DFT results

Calculations on Pb2HfNbO6 (Fm-3m) with DFT (r2SCAN) yield a volume of 13.7 Å³/atom.